| Formula | System | Functional | Remark | Result |
|---|---|---|---|---|
| SiO2(101) (α-cristobalite) with a surface hydroxyl density of 4.9 nm⁻² in the form of single silanols | etch step (*O)3SiF + FNO(g) → (*O)2SiF2 + *ONO (FNO breaking the Si-O back bond), in-plane supercell area: 1.63 nm2 | rev-vdW-DF2//r²SCAN+rVV10 | r2SCAN+rVV10 missed its lab check on barriers; a lower path may exist | activation energy Ea, referenced to the adsorbed state 0.86 eV; apparent activation barrier relative to the separated reactants 0.41 eV; reverse barrier 0.02 eV; overall barrier (largest rise from any state to a later one) 0.86 eV |
| otherwise H-saturated Si(110) | reaction GeH3CH3(g) → GeH2CH3* + H* (dissociative adsorption) at two bonded surface atoms (bare Si and bare Si), 1.25 nm² simulation cell | RPBE//r²SCAN+rVV10 | r2SCAN+rVV10 missed its lab check on barriers | Ea (relative to the adsorbed state) 0.38 eV; relative energy of the transition state (zero = separated reactants) 0.45 eV; reverse barrier 2.10 eV; overall energy barrier (largest rise from any state to a later one) 0.45 eV |
| H/Ge(001)-(2×1), H-covered everywhere but the reaction site | reaction SiH2Cl2(g) → SiH2Cl* + Cl* (dissociative adsorption; SiH2Cl goes to the Ge atom and Cl to the Si atom) at the two atoms of one dimer (bare Ge and bare Si), 2.56 nm² simulation cell | rev-vdW-DF2//r²SCAN+rVV10 | r2SCAN+rVV10 missed its lab check on barriers; a barrierless path may exist | Ea (relative to the adsorbed state) 0.19 eV; relative energy of the transition state (zero = separated reactants) -0.16 eV; reverse barrier 1.55 eV; overall energy barrier (largest rise from any state to a later one) 0.19 eV |